Crystal, System, Theory, Remark, ¹⁴N isotropic hyperfine coupling constant [MHz], Nitrogen-14 anisotropic hyperfine parameter (A∥ − a)/2 [MHz], ∫(ρ↑ − ρ↓) dV over the atom's Voronoi cell [electrons]
beta-N4Si3, "iron substitutional on silicon (FeSi), charge 0, spin 2, about Cs symmetry, nucleus: N with 2 Si at 1.73 to 1.74 Å and 1 Fe at 1.81 Å, 1.81 Å from the atom with the most spin", PBEsol on HSE06 geometries, the ground state is unsure, -0.46, -1.41, 0.107